## IrRh6Co7 in P3m1, Ru substituting for Co (site 4 of 7), 14.3% Ru
LDA results
density of electronic states g(E) within roughly 0.4 eV on either side of the Fermi level: 1.342 states/eV per atom
spin polarization near the Fermi level: 2.37 %
total magnetic moment per cell: 8.741 μB
maximum local spin moment: 1.537 μB

## CrSc2H6(111) slab in Fm-3m, t_film = 3.7 Å
PBEsol results
surface energy γ: 1.1 J/m²

## CoLaC in P42/mmc, neutral H interstitial defect, 24-atom cell, μi = μi(pure element)
r2SCAN+rVV10 results
defect formation energy: -0.6 eV

## CoPt2Ge4 in C2/m, (110) surface, 9.5 Å film
HSE12 results
calculated band gap: 0.0 eV

## Ir8BaP4(110) slab in I4/m, t_film = 22.0 Å
r2SCAN+SOC results
remark: doubtful: it includes the strain energy of another functional's geometry
surface energy γ: 1.9 J/m²

## Cd2OS(010) slab in Cm, t_film = 9.7 Å
HISS results
remark: doubtful: it includes the strain energy of another functional's geometry
surface energy γ: 0.5 J/m²

## Y3CBi(100) slab in P4/mbm, t_film = 10.3 Å
SG4 results
remark: doubtful: it includes the strain energy of another functional's geometry
surface energy γ: 1.2 J/m²

## Sn4SiGe3 in P3m1
OFR2 results
remark: doubtful: it includes the strain energy of another functional's geometry
formation energy referenced to the P63/mmc phases of SnGe and SnSi: 2.567 meV atom⁻¹